At the BSE on r2SCAN level, Cl5Ga3O (No. 14) shows a linear dichroism of the O K edge of 3.63 Mb and a depth of the O K edge's first peak under the conduction band by the Bethe-Salpeter equation of 1.1 eV.

According to BSE on r2SCAN, Bi2CaO9Ta2 (No. 12) has a linear dichroism of the O K edge of 1.25 Mb and a depth of the O K edge's first peak under the conduction band by the Bethe-Salpeter equation of -0.4 eV.

At the BSE on r2SCAN level, Bi2F4O (No. 166) shows a linear dichroism of the O K edge of 4.72 Mb and a depth of the O K edge's first peak under the conduction band by the Bethe-Salpeter equation of 0.5 eV.

According to BSE on r2SCAN, B2F7NO2 (No. 5) has a linear dichroism of the O K edge of 11.78 Mb and a depth of the O K edge's first peak under the conduction band by the Bethe-Salpeter equation of 8.9 eV.

According to BSE on r2SCAN, IK3O2 (No. 123) has a linear dichroism of the O K edge of 16.15 Mb and a depth of the O K edge's first peak under the conduction band by the Bethe-Salpeter equation of 2.6 eV.

At the BSE on r2SCAN level, O8SnTi3 (No. 71) shows a linear dichroism of the O K edge of 2.42 Mb and a depth of the O K edge's first peak under the conduction band by the Bethe-Salpeter equation of 0.4 eV.

According to BSE on r2SCAN, CaF18NOP3 (No. 143) has a linear dichroism of the O K edge of 14.95 Mb and a depth of the O K edge's first peak under the conduction band by the Bethe-Salpeter equation of 8.3 eV.

According to BSE on r2SCAN, Al3CaF12NO (No. 160) has a linear dichroism of the O K edge of 15.01 Mb and a depth of the O K edge's first peak under the conduction band by the Bethe-Salpeter equation of 8.4 eV.

According to BSE on r2SCAN, Ba2F10Hf2O2 (No. 12) has a linear dichroism of the O K edge of 17.24 Mb and a depth of the O K edge's first peak under the conduction band by the Bethe-Salpeter equation of 5.8 eV.

According to BSE on r2SCAN, Be5F12LiNO (No. 1) has a linear dichroism of the O K edge of 15.14 Mb and a depth of the O K edge's first peak under the conduction band by the Bethe-Salpeter equation of 8.2 eV.

According to BSE on r2SCAN, FKO (No. 107) has a linear dichroism of the O K edge of 23.04 Mb and a depth of the O K edge's first peak under the conduction band by the Bethe-Salpeter equation of 8.1 eV.